Computed values

zinc-blende gallium arsenide (#216), V_Ga–Si_As complex, charge -1, spin 1/2, about Cs symmetry by r2SCAN on HSE06 geometries (remark: this charge is never the stable one) → total spin population on the As atoms 0.85 electrons, total spin population on the Ga atoms 0.15 electrons, total spin population on the Si atoms 0.00 electrons